Simulation summary

Within r²SCAN ΔSCF, a defect pair of a C-for-Al substitution and a C-for-Al substitution in α-Al2O3 (R-3c) (charge -2, atom: O with 1 C at 1.42 Å and 3 Al at 1.92 to 2.20 Å, 1.4 Å from the defect) (remark: such values missed their lab check) is found to have a core-level O 1s binding-energy shift (relative to the perfect crystal) of 1.09 eV, an initial-state part of the O 1s shift (relative to the perfect crystal) of 1.28 eV and a final-state (screening) part of the O 1s shift (relative to the perfect crystal) of -0.19 eV. Within r²SCAN ΔSCF, a Ti-for-Hf substitution in monoclinic HfO2 (charge 0, atom: O with 1 Ti at 1.89 Å and 2 Hf at 2.11 to 2.18 Å, 1.9 Å from the defect) (remark: such values missed their lab check) is found to have a core-level O 1s binding-energy shift (relative to the same site in the perfect crystal) of 0.10 eV, a core-level O 1s binding-energy shift (relative to the mean over O's sites in the perfect crystal) of -0.14 eV, an initial-state part of the O 1s shift (relative to the same site in the perfect crystal) of 0.42 eV and a final-state (screening) part of the O 1s shift (relative to the same site in the perfect crystal) of -0.32 eV.